First-principles data

DFT-r2SCAN predicts that an ultrathin sheet of In2GaSe3 has an ionization potential of 5.94 eV.
PBE+D2 predicts that an ultrathin sheet of zirconium nitride bromide in Pmmn, no. 59 (2 layers) has an ionization potential of 6.40 eV.
r2SCAN+D3(BJ) gives the (11-20) face of In2GaAs3 in P3m1, no. 156 (4.3 Å film) an ionization potential of 5.43 eV.
vdW-DF-C09 predicts that the (100) face of FeAlF5 in Immm, no. 71 (3.6 Å film) has an ionization potential of 5.36 eV.